| formula | symmetry | method | hole mass (harmonic mean over directions) [m_e] |
|---|---|---|---|
| La₆MoO₁₂ | R3̄, rhombohedral | DFT-r2SCAN | 2.814 |